DFT results

Q: What does optB86b-vdW on r²SCAN geometries give for cadmium diffusion via vacancies in ZrC (space group Fm-3m, No. 225) (substitutional on the C site, paired with V_C) (remark: not checked against measurements; activation energies built on it missed their lab check)?
A: The migration energy for three-dimensional diffusion is 3.36 eV and the highest saddle-point energy for solute jumps, relative to the most stable solute–vacancy pair is 2.21 eV.

Task: estimate the transition-state theory on HSE06-D3(BJ)//r²SCAN+rVV10 result for the etch step H(g) → H (on the site's neighbour Si), with the surface's Ge-Si parted (the first reaction of H• near the Ge-Si back bond of (*Si)2(*SiCl)GeCl) on Si0.5Ge0.5(100)-(2×1), with one Cl on each dimer atom (near the site: one Si that starts bonded to Si at 2.34, Ge at 2.39, Ge at 2.40 and Ge at 2.40 Å, 1.22 nm² cell) (remark: this method missed its lab check on barriers; another bond may react more easily; one random arrangement of the alloy; semilocal DFT tends to lower or remove radicals' barriers; the saddle may be that of another motion).
Answer: decadic logarithm of the barrier-crossing frequency per vacant site in s⁻¹ from the gas at 1 Torr and 25 °C 4.8, decadic logarithm of the barrier-crossing frequency per vacant site in s⁻¹ from the gas at 1 Torr and 250 °C 5.0 and decadic logarithm of the barrier-crossing frequency per vacant site in s⁻¹ from the gas at 1 Torr and 600 °C 5.2

Task: estimate the PBEsol result for the zinc-containing Σ = 3 (110) twist boundary in body-centred cubic Mo (GB solute coverage = 1.19 atoms nm⁻²) (remark: the same calculation in r2SCAN missed its lab check).
Answer: E_seg at the most stable site (reference: most stable site in bulk Mo, negative = bound) -0.12 eV

Q: What does r²SCAN+rVV10 give for the band of the bend of SiH bonded to three Si (6 modes per cell) at the reacting site before the step Si-H* + Hf(NEt2)4 → Si-Hf(NEt2)3* + HNEt2 on Si(100)-(2×1), with one H on each dimer atom (1.2 nm² cell)?
A: The harmonic band position averaged over modes with intensities as weights is 622 cm^-1 and the ν̃_harm with H replaced by ²H is 460 cm^-1.

Task: estimate the optB88-vdW//rev-vdW-DF2 result for the splitting of H2* into 2 H* on NiAl(110) terminated by both Al and Ni, with H precoverage of 14.9 per nm² (surface cell area 0.94 nm²) (remark: the same calculation in rev-vdW-DF2 missed its lab check on clean surfaces' barriers; the layer rearranges into a higher form than its reference, and a lower one may exist; DFT didn't follow the whole path).
Answer: reverse activation barrier from the separately adsorbed products 0.50 eV

Task: estimate the optB86b-vdW on r²SCAN geometries result for Hf migration by the vacancy mechanism in RhSi (space group Pnma) (on Rh's site, paired with a vacancy of Rh, axes b < a < c) (remark: not checked against measurements; may not be converged with the cell's size).
Answer: impurity–vacancy binding energy (positive if attractive) 0.37 eV

Task: estimate the r²SCAN+rVV10 result for the reaction ZrCl4 → ZrCl3* + Cl* (dissociative adsorption) on bare wurtzite ZnO(10-10) (1.34 nm² supercell) (remark: this method missed its lab check on barriers).
Answer: barrier height ΔE‡ referenced to the adsorbed reactant state 0.40 eV, transition-state energy relative to the separated reactants -3.77 eV and ΔE‡_rev 0.08 eV

Task: estimate the r2SCAN result for Si diffusion along the coincidence interface of Ru(0001) with N-terminated TiN(111) (matched at 16:13 surface cells, rotated by 13.9°, TiN strained by 0.3% and 0.3%) (remark: this method missed its lab check; an idealized interface).
Answer: E_a along [2-1-10], with any defect formation energy included 2.98 eV, E_a along [01-10], with any defect formation energy included 2.98 eV, minimum activation energy over directions, referenced to bulk diffusion -1.34 eV and activation energy of the triple product sδD_gb minus that of bulk diffusion (easiest direction) -1.89 eV

Q: What does HSE06 on r²SCAN geometries give for an O atom (bonded to 2 In and 1 Ga; 3.62 Å from the defect) at an O vacancy holding two H (charge 0; as two H on metals; the missing O was bonded to 1 In and 2 Ga; nearest metals In at 1.9 Å, Ga at 2.0 Å, Ga at 2.5 Å, Ga at 3.2 Å and Ga at 3.6 Å) in amorphous phase of In-Ga-Zn-O with 2:3:1 cation stoichiometry (remark: such values missed their lab check; a learned potential made the glass; includes a lasting rearrangement of the glass)?
A: The ¹⁷O quadrupolar coupling constant C_Q is 6.04 MHz.

Task: estimate the r2SCAN result for an O atom (bonded to 3 Ga; 3.21 Å from the defect) at an O vacancy (charge 0; the missing O was bonded to 1 In, 2 Ga and 1 Zn; nearest metals Ga at 1.5 Å, Zn at 1.7 Å, Ga at 2.3 Å, In at 2.3 Å and Ga at 3.5 Å) in amorphous phase of In-Ga-Zn-O with 1:4:1 cation stoichiometry (remark: not checked against measurements; a learned potential made the glass; with the core hole its sign may differ).
Answer: O 1s XPS binding energy shift (initial-state approximation) referenced to the mean of all O sites in the defect-free film -0.36 eV and initial-state chemical shift of the O 1s XPS binding energy from the same atom's defect-free value -0.34 eV

Q: What does r2SCAN give for an O atom (bonded to 3 In and 1 Zn at 2.04 to 2.26 Å) in amorphous phase of In-Ga-Zn-O with 2:1:3 cation stoichiometry (quenched, defect-free, sample ID 7) (remark: such values missed their lab check; a learned potential made the glass)?
A: The ¹⁷O quadrupolar coupling constant C_Q is 3.50 MHz and the EFG asymmetry parameter η is 0.76.

Task: estimate the PBEsol on r²SCAN+rVV10 geometries result for a free-standing (110)-cut membrane of rutile-structured TiO2 (P42/mnm) comprising 6 cationic layers (2×1 cell, bare, 1 Ce_Ti per 38 Å² cell, dopants in the outermost cation layer) (remark: the same calculation in r2SCAN+rVV10 missed its lab check).
Answer: ΔE_seg(Ce) relative to the middle of the film, < 0 if favorable -0.644 eV per Ce